Calculated properties

Q: What does HSE06 hybrid DFT give for a-As19S18.6Te62.4 (remark: a learned potential made the glass)?
A: The calculated gap without tail states is 1.39 eV.

Task: estimate the HSE06 hybrid DFT result for a-Ge5Se75Si20 (remark: a learned potential made the glass).
Answer: calculated gap without tail states 2.58 eV

Task: estimate the HSE06 hybrid DFT result for amorphous As39Sb20Se41 (remark: a learned potential made the glass).
Answer: calculated gap without tail states 1.80 eV

Task: estimate the HSE06 hybrid DFT result for a-Ge23.5Sb24Se52.5 (remark: a learned potential made the glass).
Answer: calculated gap without tail states 1.81 eV

Task: estimate the HSE06 hybrid DFT result for a-As7S34.5Se40.5Si18 (remark: a learned potential made the glass).
Answer: calculated gap without tail states 2.86 eV

Task: estimate the HSE06 hybrid DFT result for a-As46S44.8Se9.2 (remark: a learned potential made the glass).
Answer: calculated gap without tail states 2.42 eV

Task: estimate the HSE06 hybrid DFT result for a-Ge24Se64Si12 (remark: a learned potential made the glass).
Answer: calculated gap without tail states 2.34 eV

Q: What does HSE06 hybrid DFT give for amorphous Ge9Si9S46.7Te35.3 (remark: a learned potential made the glass)?
A: The calculated gap without tail states is 1.95 eV.